compound  case  method  Voronoi atomic spin population ρ [electrons]
monoclinic hafnium dioxide  C dopant on an O site adjacent to a Lu dopant on a Hf site, charge 0, spin 1/2, on the O site with 3 Hf at a mean 2.08 Å, about C1 symmetry, nucleus: Hf with 7 O at 2.05 to 2.22 Å, 3.07 Å from the atom with the most spin  PBEsol on HSE06 geometries  0.010